{"formula": "Ru4Ni", "sg": "Immm", "case": "(110) surface, 8.6 Å film", "xc": "HSE06 hybrid DFT", "mean density of states in a window of roughly ±0.2 eV centred on E_F [states/eV per atom]": 0.932}
{"formula": "Cu2ZnSiSe4", "sg": "No. 31", "case": "point defect Mn_{Si}, substituted fraction x = 1/4", "xc": "r2SCAN meta-GGA", "substitutional energy [eV]": -0.1}
{"formula": "Fr2Se3", "sg": "No. 36", "xc": "r2SCAN+D3(BJ)", "calculated band gap [eV]": 1.0}
{"formula": "RhAu8", "sg": "No. 139", "xc": "N12", "remark": "doubtful: it includes the strain energy of another functional's geometry", "formation energy from the elements [eV per atom]": 0.1}
{"formula": "Hf2PtSi2", "sg": "P4/mbm", "case": "neutral Pt-on-Hf antisite, 40-atom cell, from the pure elements", "xc": "DFT (PBEsol)", "defect formation energy [eV]": 1.7}
{"formula": "CsSnGaF6", "sg": "P1", "case": "neutral F vacancy (site 4 of 6), 27-atom cell, from the pure elements", "xc": "DFT (PBEsol)", "defect formation energy [eV]": 5.2}
{"formula": "W3Cr2N5", "sg": "No. 187", "case": "neutral point defect V_{Cr}, 40-atom host supercell", "xc": "r2SCAN meta-GGA", "mean outward displacement of first-shell atoms from the defect site [Å]": 0.106, "maximum host-atom displacement [Å]": 0.371}
{"formula": "Mg2InN", "sg": "No. 166", "case": "neutral point defect V_{Mg}, 28-atom supercell, elemental reference states", "xc": "SOGGA", "remark": "doubtful: it includes the strain energy of another functional's geometry", "defect formation energy [eV]": 3.2}
{"formula": "Pb2Sn2SeTe3", "sg": "R3m", "xc": "DFT (PBEsol)", "elastic modulus C33 [GPa]": 68.83, "elastic modulus C44 [GPa]": 48.29, "ν (Hill average)": 0.244}
{"formula": "InGaS3", "sg": "P61", "xc": "HSE06 hybrid DFT", "formation energy from the elements [eV per atom]": -0.8}
{"formula": "H2MnSeO5", "sg": "C2/c", "case": "neutral Mn vacancy, 36-atom cell", "xc": "r2SCAN meta-GGA", "remark": "not the ground state", "mean outward displacement of first-shell atoms from the defect site [Å]": 0.139, "maximum host-atom displacement [Å]": 0.381}
{"formula": "GaAlSb2", "sg": "No. 31", "xc": "HSEsol+SOC", "calculated smallest direct gap [eV]": 0.793}